{"formula": "TiN(100) (clean surface)", "case": "reaction MoCl5 → MoCl4* + Cl* at a full inhibitor layer of pivalic acid (bound by tBuCOOH → C5H9O2* + ½ H2; 3.9 per nm²), surface cell area 1.78 nm²", "xc": "rev-vdW-DF2//r2SCAN+rVV10", "remark": "not checked against measurements; a product has no bond to the surface, and might desorb; the reference layer relaxed to a lower form", "reaction energy (from the separated reactants to the adsorbed products) [eV]": -1.30}
{"formula": "non-crystalline In-Ga oxide of metal composition In:Ga = 3:1", "case": "O atom (bonded to 3 In at 2.01 to 2.16 Å), sample 2, generated by quenching, no defect introduced", "xc": "r2SCAN with semicore states", "remark": "such values missed their lab check; a learned potential made the glass", "quadrupole coupling C_Q of ¹⁷O [MHz]": 3.76}